Simulation summary

When the Hf_Al-V_N complex in AlN (aluminum nitride) (charge +1, spin 1/2, about Cs symmetry, nucleus: Al with 4 N at 1.87 to 1.90 Å, 3.28 Å from the atom with the most spin, mean of 2 alike) is calculated with r2SCAN on HSE06 geometries (remark: the isotropic part lacks core polarization), the isotropic ²⁷Al hyperfine coupling a is 10.3 MHz and the axial ²⁷Al hyperfine coupling b (A∥ = a + 2b) is 0.89 MHz.

When the point defect B_O in alpha-BeO (charge state -3, free-carrier scattering neglected, directionally averaged) is calculated with HSE06 (partly with r2SCAN force constants) + T-matrix and Boltzmann transport (remark: the same calculation in r2SCAN missed its lab check on dopants that give free carriers; the defect's scattering is probably a little low), the threshold defect concentration (lowering the lattice thermal conductivity at 300 K by 10%) is 4.4e+18 cm⁻³ and the threshold defect concentration (lowering the lattice thermal conductivity at 300 K by 50%) is 5.2e+19 cm⁻³.

When the N_O-N_O complex in polar orthorhombic HfO₂ [Pca2₁] (charge +3, spin 1/2, on the O site with 3 Hf at a mean 2.10 Å and the O site with 4 Hf at a mean 2.18 Å, about C1 symmetry, nucleus: Hf with 5 O at 1.96 to 2.16 Å and 2 N at 2.24 to 2.40 Å, 2.4 Å from the atom with the most spin) is calculated with r2SCAN on HSE06 geometries (remark: the electron may be partly the host's own; the isotropic part lacks core polarization), the isotropic ¹⁷⁷Hf hyperfine coupling a is -18.4 MHz and the axial ¹⁷⁷Hf hyperfine coupling b (A∥ = a + 2b) is 6.69 MHz.

When a Ga atom (neighbours O at 1.85, 1.85, 1.86 and 1.92 Å; nearest metal Ga at 2.81 Å; 1.89 Å from the defect) at an O vacancy (charge +2; the missing O was bonded to 3 Ga; nearest metals Ga at 1.9 Å, Ga at 2.6 Å, Ga at 2.8 Å, Ga at 3.0 Å and Ga at 3.0 Å) in a-GaZnO (Ga:Zn = 5:1) is calculated with DFT (r2SCAN) (remark: such values missed their lab check; a learned potential made the glass; includes a lasting rearrangement of the glass), the quadrupole coupling C_Q of ⁷¹Ga is 23.0 MHz and the field-gradient asymmetry η is 0.70.

When C/Ir(100) adlayer system with atomic C (1.19 nm² of surface per periodic cell) is calculated with r2SCAN+rVV10//rev-vdW-DF2 (remark: the surface itself rearranges), the mean formation energy per adsorbate (10.1 per nm², against CH4(g) and H2(g)) is 1.58 eV and the mean formation energy per adsorbate (15.1 per nm², against CH4(g) and H2(g)) is 2.02 eV.

When the gas-phase dissociative electron attachment e⁻ + SiCl3(iPr-amd) → SiCl3 + iPr-amd⁻ (iPr-amd: N,N'-diisopropylacetamidinato) is calculated with B2GP-PLYP-D3(BJ)//ωB97X-D3(BJ) (remark: not checked against measurements), the thermochemical threshold energy at 0 K is 2.40 eV.

We ran DFT (r2SCAN) on one fluorine atom introduced into the amorphous Ru₇₂B₂₈ structure (averaged over cells, excluding ZPE) (remark: not checked against measurements; a most stable site has a host atom moved to another place, and a lower one may have been missed; a site's energy may be too low, if the glass itself settled; for H in metallic glasses such barriers are mostly above the measured ones; a learned potential made the glass) and found that its activation energy of diffusion is 2.27 eV.

When the N recoil in GaN (gallium nitride) [P6₃mc] (wurtzite, coordinated by 4 Ga, 192-atom supercell at 0 K, recoil direction about 3° from [101̄0] and 59° from the direction to a bonded neighbor, impact parameter 0.5 Å with the Ga atom 3.7 Å ahead) is calculated with r2SCAN molecular dynamics (remark: not checked against measurements; from the kinematics of one head-on collision with a free atom), the minimum H ion energy to give the threshold recoil (for any lasting damage) is 78.6 eV, the minimum He ion energy to give the threshold recoil (for any lasting damage) is 28.5 eV, the minimum B ion energy to give the threshold recoil (for any lasting damage) is 20.0 eV, the minimum F ion energy to give the threshold recoil (for any lasting damage) is 20.2 eV, the minimum Ar ion energy to give the threshold recoil (for any lasting damage) is 25.6 eV and the minimum As ion energy to give the threshold recoil (for any lasting damage) is 37.1 eV.

When adsorbed SiH₄ on dmap-precovered (1.9 nm⁻²) Ni/Si-terminated NiSi(111) (1.54 nm² cell, dmap: 1-dimethylamino-2-propoxide) is calculated with rev-vdW-DF2 (remark: an adsorbed state may be short-lived; the layer has a lower arrangement that the search missed), the shortest bond from adsorbate Si to surface Ni is 2.31 Å, the shortest bond from adsorbate Si to surface Si is 2.79 Å, the shortest bond from adsorbate H to surface Ni is 1.52 Å and the longest Si-H bond length within the adsorbate is 1.90 Å.

We ran r2SCAN on HSE06 geometries on the B_Si-O_N complex in Si₂N₂O [Cmc2₁] (charge +1, spin 1/2, about C1 symmetry, nucleus: O with 2 Si at 1.65 Å, part of the defect, 2.98 Å from the atom with the most spin) (remark: in a test radical the isotropic part was over 25% off the all-electron value) and found that its isotropic ¹⁷O hyperfine coupling a is 0.77 MHz and its axial ¹⁷O hyperfine coupling b (A∥ = a + 2b) is -0.34 MHz.

When the N_P-Hᵢ complex in InP (indium phosphide) (charge 0, C3v symmetry, atom: the defect's H, with 1 N as neighbours) is calculated with DFT (r2SCAN), the on-site force constant (stiffest axis, with all other atoms held) is 32.3 eV/Å², the on-site force constant (middle axis, with all other atoms held) is 2.75 eV/Å², the on-site force constant (softest axis, with all other atoms held) is 2.75 eV/Å² and the harmonic zero-point energy with H less that with D is 83 meV.

When substitutional carbon (C_O) with additional hydrogen near the a-HfO₂/a-InGa₃Zn₂O₈ heterointerface (d_int = 0.1 Å (in a-HfO₂, from interface #1)) is calculated with TASK (remark: one site in one model; the glass itself may hold the carrier; the passivant doesn't stay bonded at the defect; includes a wider rearrangement of the stack; its depth differs with its charge; the same calculation in HSE06 missed its lab check), the transition level above valence band of amorphous InGa3Zn2O8 (+7/+5) is 1.72 eV.

When gaseous Co(CO)(NO)(py)⁻ (doublet, anion of: carbonyl(nitrosyl)(pyridine)cobalt) is calculated with ωB97X-D3(BJ), the Hirshfeld charge on the Co atom is 0.06 e, the Hirshfeld charge on the carbonyl ligand is -0.18 e, the Hirshfeld charge on the nitrosyl ligand is -0.37 e, the Hirshfeld charge on the pyridine ligand is -0.50 e, the Hirshfeld spin population on the Co atom is -1.42 and the Hirshfeld spin population on the carbonyl ligand is 0.18.

We ran r2SCAN+rVV10//rev-vdW-DF2 on the reaction H2O* → OH* + H* on Mo(110) precovered with 2.3 acac per nm² (1.75 nm² cell, acac: acetylacetonate) (remark: the same calculation in rev-vdW-DF2 missed its lab check on clean surfaces' barriers; the layer has a lower arrangement that the search missed; the barrier may be too high, as the path starts above the reactants' lowest state; any barrier to entering the layer is left out) and found that its energy of the transition state relative to the gas-phase reactant is -0.35 eV.

When the point defect Pt_Sc in Sc-Al compound ScAl [Pm3̄m] is calculated with DFT (r2SCAN), the Bader charge of Pt is -3.16 e, the magnetic moment of Pt is 0 μB, the relaxation volume is -7.0 Å³, the shortest Pt-Al distance is 2.66 Å and the shortest Pt-Sc distance is 3.37 Å.

We ran rev-vdW-DF2 on O₂* dissociation to 2 O* on acac/Rh(211) at 1.7 acac/nm² (1.78 nm² cell, acac: acetylacetonate) (remark: this method missed its lab check on clean surfaces' barriers; an adsorbed state may be short-lived) and found that its activation barrier from the adsorbed reactant is 0.18 eV.

We ran TASK on N on O's site with added H near the interface of amorphous HfO2 on amorphous In3GaZn2O8 (2.6 Å into the amorphous In3GaZn2O8 from interface 1) (remark: one site in one model; a metastable level in HSE06; the glass itself may hold the carrier; the passivant doesn't stay bonded at the defect; a nearby site is lower; a lower state of another sort isn't counted; includes a wider rearrangement of the stack; the same calculation in HSE06 missed its lab check) and found that its transition level above valence band of amorphous In3GaZn2O8 (+5/+4) is 1.17 eV.

When Co5 on θ-TaN(0001) terminated by a full NH layer in place of the next N is calculated with DFT (PBEsol) (remark: an idealized termination; the same calculation in r2SCAN+rVV10 missed its lab check; reactions weren't searched for, so a lower one may exist), the energy of a form that breaks surface bonds, relative to the lowest intact form is -1.74 eV.

We ran B3LYP-D4/C-PCM on TS2 of the aqueous Si(OH)₃-Ge(SiH₃)₃ + H2O reaction (Si–Ge cleavage, cluster model of SiGe) (3 further explicit waters, in pure water, associative path; at this point: Si-Ge breaks and H transfer) and found that its Si-Ge distance (bond to the leaving group) is 2.606 Å and its magnitude of the imaginary frequency is 431 cm-1.

When an O atom (neighbours Ga at 1.75 Å (which has 3 O), In at 2.15 Å (5 O), In at 2.26 Å (7 O); 2.79 Å from the defect) at an O vacancy (charge +2; the missing O was bonded to 2 Ga; nearest metals Ga at 2.2 Å, Ga at 2.7 Å, Ga at 2.9 Å, In at 3.4 Å and In at 3.5 Å) in amorphous In-Ga oxide (In:Ga = 1:2) (1 eV broadening, energy scale calibrated to ZnO's measured peak) is calculated with r2SCAN with half a core hole (remark: not checked against measurements; a learned potential made the glass), the peak cross-section of the O K-edge absorption (1st of 5 peaks) is 0.94 Mb, the peak cross-section of the O K-edge absorption (2nd of 5 peaks) is 0.98 Mb, the peak cross-section of the O K-edge absorption (3rd of 5 peaks) is 0.64 Mb, the peak cross-section of the O K-edge absorption (4th of 5 peaks) is 0.81 Mb and the peak cross-section of the O K-edge absorption (5th of 5 peaks) is 0.48 Mb.

We ran r2SCAN+rVV10 on the reaction O-H* + O-Y(OH)2* → (O)2Y(OH)* + H2O (condensation; following O-H* + YCp3 → O-Y(C5H5)2* + CpH and then O-Y(C5H5)2* + H2O → O-Y(C5H5)(OH)* + CpH and then O-Y(C5H5)(OH)* + H2O → O-Y(OH)2* + CpH; the grafted Y is bonded to one O and two OH of the surface) on hydroxylated α-Al2O3(0001), with 15.3 bridging OH per nm² (1.37 nm² cell) and found that its zero-point correction to the activation barrier is -0.06 eV and its zero-point correction to the reaction energy (to the separated products) is -0.08 eV.

When interstitial H near the interface of amorphous SiO2 on β-Ga2O3(010) (1.6 Å into the amorphous SiO2 from interface 2, bonded to 1 O at charge +1, bonded to 1 Ga at charge -1) is calculated with hybrid DFT (HSE06) (remark: one site in one model; the H stays a proton, with its electrons on the stack's own atoms; its depth differs with its charge; this method missed its lab check), the effective correlation energy U (charge 0) is -1.25 eV.

When Al grain boundary diffusion along the Σ9 (221)[11̄0] symmetric tilt boundary in fcc Cu is calculated with RPBE (remark: the same calculation in r2SCAN missed its lab check), the energy of the substitutional Al above the most stable state of Al there is 0.00 eV, the energy of the pair of substitutional Al and a vacancy on Cu sites above the most stable state of Al there is 0.46 eV and the energy of the Al interstitial or interstitialcy above the most stable state of Al there is 0.85 eV.

When the reaction CHCHC* → C2H2* + C* on Al-terminated NiAl(100) is calculated with rev-vdW-DF2 (remark: this method missed its lab check), the activation barrier from the adsorbed reactant is 0.97 eV.

We ran r2SCAN+rVV10 on a single Ag adatom on bare GaAs(110) (remark: this method missed its lab check on barriers; a lower route may have been missed) and found that its hopping diffusion barrier in the easiest direction is 0.225 eV.

We ran r2SCAN+rVV10 on rev-vdW-DF2 geometries on an ordered monolayer of the thiol C11H22S (R-SH → RS* + ½ H2, R = undec-10-enyl) on bare Co(0001) (5.44 molecules per nm², 2 per cell) (remark: this kind of calculation missed its lab check; such changes were mostly too negative) and found that its change in work function on coating is -1.36 eV.

We ran r2SCAN+rVV10 on r2SCAN geometries on an extra Rh atom in amorphous Ta2O5 (charge +3, Fermi level at mid-gap, mean over cells' lowest sites) (remark: not checked against measurements; a learned potential made the glass) and found that its solution energy (against bulk Rh) is 1.28 eV and its solution energy (against a free Rh atom) is -4.50 eV.

We ran rev-vdW-DF2//r2SCAN+rVV10 on the reaction H(surface) + 1/2 I2(g) → I(surface) + 1/2 H2(g) on 4H-SiC(0001), with one H on each top Si atom, after replacing 12.2 H per nm² by I (0.98 nm² cell) (remark: r2SCAN+rVV10 missed its lab check on metals; a rebuilt layer, which a real surface needn't reach; on the hexagonally stacked one of this polytype's two terraces) and found that its mean reaction energy (from zero up to this coverage) is 0.65 eV.

When an O atom (bonded to 3 In and 1 Ga; 3.75 Å from the defect) at an O vacancy with one H 3.6 Å away (charge -1; as H on metal; the missing O was bonded to 2 In, 1 Ga and 1 Zn; the metals nearest to the vacant site are Zn at 1.8 Å, In at 1.8 Å, Zn at 2.5 Å, In at 2.7 Å and In at 3.5 Å) in amorphous oxide with a metal composition of In:Ga:Zn = 4:1:1 is calculated with DFT (r2SCAN) (remark: such values missed their lab check; a learned potential made the glass; it may ionize in a larger cell; metals trap two of the electrons, and in HSE06 such forms are almost never as stable as charge +1), the quadrupole coupling C_Q of ¹⁷O is -3.35 MHz and the field-gradient asymmetry η is 0.44.

When an extra C atom in amorphous Ru80P20 (mean over cells, at the highest saddle of the easiest endless path) is calculated with DFT (r2SCAN) (remark: a learned potential made the glass), the distance from C to the nearest host atom is 1.88 Å and the coordination number of C is 4.7.

When an O atom (bonded to 4 Zn; 3.18 Å from the defect) at interstitial H (charge -1; as H on metal; nearest metals Ga at 1.7 Å, Zn at 1.7 Å, Ga at 2.6 Å, Zn at 2.9 Å and Zn at 3.3 Å) in a-GaZnO (Ga:Zn = 1:2) is calculated with DFT (r2SCAN) (remark: not checked against measurements; a learned potential made the glass; usually not the lowest form at this charge; without the cell's charged background, about 0.2 eV higher per unit of positive charge; with the core hole its sign may differ), the initial-state O 1s binding-energy shift (relative to its element's mean in the defect-free film) is 0.01 eV and the initial-state O 1s binding-energy shift (relative to the same atom without the defect) is 0.18 eV.

When layered hexagonal (held flat) AlN with Zn on 8.33% of the cation sites and Ti on 8.33% of the cation sites (clamped to the wurtzite phase's (0001) plane at +2% biaxial strain, one quasi-random Al40Zn4Ti4N48 cell) is calculated with HSE06 on r2SCAN+rVV10 geometries (remark: this method missed its lab check), the computed band gap (counting any defect levels) is 2.35 eV.